{"compound": "ordered Ge0.125Si0.875", "space_group": "Amm2", "system": "-0.5% (100) biaxial strain", "method": "LDA", "calculated smallest valence-to-conduction band gap at the same k-point [eV]": 0.518}
{"compound": "ScGa5N6", "space_group": "P3m1", "method": "LDA", "formation energy [eV per atom]": -1.0}
{"compound": "Ti3AlC", "space_group": "Pm-3m", "system": "at 4 GPa", "method": "SevenNet-0 (machine-learned potential)", "atomic volume [A^3/atom]": 14}
{"compound": "Sr2HfPbO6", "space_group": "Fm-3m", "system": "5 GPa", "method": "TPSS", "atomic volume [A^3/atom]": 14}
{"compound": "BaNaAgSnSe4", "space_group": "C2", "system": "4 GPa", "method": "PBE", "remark": "doubtful", "relative permittivity ε_r (electronic contribution, averaged over directions)": 7.372, "long-wavelength index of refraction (isotropic average)": 2.715}
{"compound": "HgCoAs2O7", "space_group": "C2/c", "method": "PBE+U", "net magnetization [μ_B/atom]": 0.0}
{"compound": "TaAl5C4Si2", "space_group": "P-3m1", "method": "PBE", "remark": "doubtful: it includes the strain energy of another functional's geometry", "formation energy [eV per atom]": 0.0}
{"compound": "LaIn3", "space_group": "Pm-3m", "system": "cell parameters taken from LuIn3", "method": "LDA", "⟨d_NN⟩ [angstrom]": 3.159, "mean bond length between the La site and its 12 nearest neighbours [angstrom]": 3.159}